Formula  Space group  Case  Method  Calculated energy gap [eV]
Al2CuCo  Cmmm  -  r²SCAN  0.00
Ga3PN2  Cmc21  -  r²SCAN  2.05
(100)-oriented Zn5Se4Te surface  I-4m2  slab thickness = 6.1 Å  HSEsol  2.35
Zn2MgS2Se  I-4m2  -  GGA-PBE  1.91